Compound	Space group	System	observed	Theory	Remark	Result
TaNbO5	Cc, no. 9	free carriers (electrons)	-	HSE06 with spin–orbit coupling	-	Seebeck coefficient at 300 K and a carrier concentration of 1e+18 cm⁻³ -540 μV K⁻¹; Seebeck coefficient at 300 K and a carrier concentration of 1e+19 cm⁻³ -343 μV K⁻¹; Seebeck coefficient at 300 K and a carrier concentration of 1e+20 cm⁻³ -160 μV K⁻¹; Seebeck coefficient at 300 K and a carrier concentration of 1e+21 cm⁻³ -52 μV K⁻¹
ZnNiFeF6	P42nm, no. 102	-	-	r2SCAN+U and HSE06	-	max. polar LO freq. 535 cm⁻¹
K3Nb3O6(BO3)2	P31m, no. 157	-	-	r²SCAN	-	largest component of the Pockels tensor 35.8 pm/V; largest EO figure of merit n³r 288 pm/V; largest electro-optic n³r normalised to the permittivity along the field 14.5 pm/V
AgPSe3	C2/m, no. 12	-	-	r2SCAN with spin–orbit coupling	The undoped crystal's own electrons and holes change the coefficient by 10 μV/K or more up to 10¹⁹ per cm³ at 900 K, and the second set's often at heavier doping and lower temperature too. Those values hang on the gap, and on giving electrons and holes the same relaxation time. r2SCAN usually makes a gap too narrow. HSE06 gives these bands a gap of 1.53 eV	undoped thermopower S at 600 K with relaxation time inversely proportional to the DOS -311 μV K⁻¹; undoped thermopower S at 900 K with relaxation time inversely proportional to the DOS -176 μV K⁻¹
tetraboron carbide	Cm, no. 8	-	B4C (R-3m): linear thermal expansion coefficient 4.5 10⁻⁶/K (mean value)	r²SCAN	-	mean CLTE (200 K) 0.9 10⁻⁶/K; mean CLTE (300 K) 2.3 10⁻⁶/K; mean CLTE (400 K) 3.5 10⁻⁶/K; mean CLTE (500 K) 4.3 10⁻⁶/K; mean CLTE (700 K) 5.3 10⁻⁶/K; mean CLTE (1000 K) 6.0 10⁻⁶/K
ZnZr(SO4)3	R3c, no. 161	free carriers (electrons)	-	r2SCAN with spin–orbit coupling	The electrons are so heavy that they may hop rather than move in bands, which the calculation assumes	Seebeck coefficient at 300 K and a carrier concentration of 1e+18 cm⁻³ -711 μV K⁻¹; Seebeck coefficient at 300 K and a carrier concentration of 1e+19 cm⁻³ -512 μV K⁻¹; Seebeck coefficient at 300 K and a carrier concentration of 1e+20 cm⁻³ -314 μV K⁻¹; Seebeck coefficient at 300 K and a carrier concentration of 1e+21 cm⁻³ -111 μV K⁻¹
TiAsTe	Immm, no. 71	free carriers (electrons)	-	HSE06 with spin–orbit coupling	-	Seebeck coefficient at 300 K and a carrier concentration of 1e+18 cm⁻³ 12 μV K⁻¹; Seebeck coefficient at 300 K and a carrier concentration of 1e+19 cm⁻³ 12 μV K⁻¹; Seebeck coefficient at 300 K and a carrier concentration of 1e+20 cm⁻³ 7 μV K⁻¹; Seebeck coefficient at 300 K and a carrier concentration of 1e+21 cm⁻³ -34 μV K⁻¹
protactinium(V) oxybromide	C2/m, no. 12	at a temperature of 300 K	-	r2SCAN+rVV10	-	percentage ratio of third-order to harmonic forces under classical thermal sampling 18; four-phonon scattering as a percentage of all scattering of heat-carrying phonons 23; percentage contribution of tunneling to thermal conductivity 8
perovskite potassium magnesium hydride	-	-	-	r²SCAN	-	average on-site IFC (K) 48 N/m; average on-site IFC (Mg) 106 N/m; average on-site IFC (H) 49 N/m
GeAsSe	Pnna, no. 52	at a temperature of 600 K	-	r2SCAN+rVV10	-	median vg (heat carriers, highest-κ direction) 1.6 km/s; median relaxation time of heat-carrying phonons along the highest-κ direction 11 ps
Y2RuPd	P4/mmm	-	-	r²SCAN	-	energy below which phonons contribute half of the electrical resistivity at 77 K 13 meV
CaGeSeO6	P-31c, no. 163	-	-	r²SCAN	-	O c-axis RMS displacement at 298 K 0.081 Å; √⟨u_⊥c²⟩ of O at 298 K 0.074 Å
KYbS2	R-3m, no. 166	at a temperature of 300 K	-	r²SCAN	-	percentage ratio of third-order to harmonic forces under classical thermal sampling 21; four-phonon scattering as a percentage of all scattering of heat-carrying phonons 11; percentage contribution of tunneling to thermal conductivity 1
ZrCuSiAs-type LaMnAsO	-	at a temperature of 600 K	-	r²SCAN	-	upper cut-off frequency enclosing 50% of the integrated spectral thermal conductivity κ(ω) for 100 nm grains 76 cm⁻¹; upper cut-off frequency enclosing 90% of the integrated spectral thermal conductivity κ(ω) for 100 nm grains 323 cm⁻¹
cadmium diarsenide	P41212, no. 92	at a temperature of 600 K	-	r2SCAN+rVV10	-	median heat-carrier MFP 84 nm; median vg (heat carriers) 1.9 km/s; τ_median of heat-conducting phonons 29 ps
BaSrAuN	Cmcm, no. 63	holes in the valence band	-	r2SCAN with spin–orbit coupling	The undoped crystal's own electrons and holes change the coefficient by 10 μV/K or more up to 10¹⁹ per cm³ at 300 K, up to 10²⁰ at 600 K and up to 10²¹ at 900 K, and the second set's often at heavier doping and lower temperature too. Those values, of which some even have their sign reversed, hang on the gap, and on giving electrons and holes the same relaxation time. r2SCAN usually makes a gap too narrow. HSE06 gives these bands a gap of 0.13 eV	Seebeck coefficient at 900 K and a carrier concentration of 1e+18 cm⁻³ -91 μV K⁻¹; Seebeck coefficient at 900 K and a carrier concentration of 1e+19 cm⁻³ -81 μV K⁻¹; Seebeck coefficient at 900 K and a carrier concentration of 1e+20 cm⁻³ 33 μV K⁻¹; Seebeck coefficient at 900 K and a carrier concentration of 1e+21 cm⁻³ 150 μV K⁻¹